tetragonal ZrIrPt2 [P4/mmm] by r²SCAN -> mean Zr Bader volume 11.2 Å^3, mean Ir Bader volume 17.6 Å^3, mean Pt Bader volume 17.5 Å^3